a calculation of effective masses (r2SCAN on HSE06's structure, without spin-orbit coupling) gives Cs₂Bi₂Al₂O₇ (P-3m1, no. 164) an average hole effective mass of 3.50 m0, a DOS effective mass of electrons mde of 1.29 m0, a lightest principal electron mass of 0.63 m0, a largest principal value of the conduction-band effective mass tensor of 1.63 m0, an energy separation to the next conduction band at the CBM of 1.27 eV and a DOS effective mass md* for holes of 6.47 m0.
r2SCAN+rVV10, averaged at 300 K gives Sr₃GaN₃ (P6₃/m, no. 176) an average hole effective mass of 1.76 m0.
a calculation of effective masses (r2SCAN on HSE06+D3's structure, without spin-orbit coupling) gives NaSrSb (Pnma, no. 62) an average hole effective mass of 0.56 m0, a DOS effective mass of electrons mde of 0.92 m0, a lightest principal electron mass of 0.27 m0, a largest principal value of the conduction-band effective mass tensor of 1.07 m0, an energy separation to the next conduction band at the CBM of 0.59 eV and a DOS effective mass md* for holes of 0.66 m0.
r2SCAN, averaged at 300 K predicts that BaHgO₂ (R-3m, no. 166) has an average hole effective mass of 1.72 m0.
r2SCAN+rVV10, averaged at 300 K predicts that Mg₂AsI (P-3m1, no. 164) has an average hole effective mass of 1.262 m0.
r2SCAN, averaged at 300 K predicts that Ga₃AsS₃ (Pc, no. 7) has an average hole effective mass of 1.29 m0.
r2SCAN, averaged at 300 K gives silver thioarsenite (R3c, no. 161) an average hole effective mass of 0.57 m0.
r2SCAN, averaged at 300 K predicts that scheelite-type calcium tungstate has an average hole effective mass of 3.20 m0.
r2SCAN+rVV10, averaged at 300 K predicts that Ca2GaSeBr5 (P3m1) has an average hole effective mass of 3.69 m0.
a calculation of effective masses (r2SCAN on HSE06+D3's structure, without spin-orbit coupling) predicts that HfNI (R-3m) has an average hole effective mass of 0.63 m0, a DOS effective mass of electrons mde of 3.01 m0, a lightest principal electron mass of 0.63 m0, a largest principal value of the conduction-band effective mass tensor of 17.29 m0, an energy separation to the next conduction band at the CBM of 1.38 eV and a DOS effective mass md* for holes of 1.41 m0.
a calculation of effective masses (r2SCAN on HSE06's structure, without spin-orbit coupling) predicts that Ba2YTaO6 (Fm-3m) has an average hole effective mass of 2.21 m0, a DOS effective mass of electrons mde of 2.45 m0, a lightest principal electron mass of 0.66 m0, a largest principal value of the conduction-band effective mass tensor of 0.66 m0, an energy separation to the next conduction band at the CBM of 0.00 eV and a DOS effective mass md* for holes of 7.20 m0.
r2SCAN+rVV10, averaged at 300 K predicts that TlCrSn2Se6 (C2/m) has an average hole effective mass of 0.48 m0.